Crystal & Space group & System & Functional & Remark & Result \\
\hline
La$_{2}$Ni$_{3}$ZnSb$_{4}$ & P-4m2 & +1% uniaxial strain along [110], other dimensions held & DFT-r2SCAN & doubtful: the average over energy may be far from the value at the Fermi level itself, and can even change the other way & density of states within about 0.2 eV of the Fermi energy 0.374 states/eV per atom \\
Ir5CoAl4 & P4/mmm & at 10 GPa & PET-OMat-S (machine-learned potential) & - & volume per atom 13 A^3/atom \\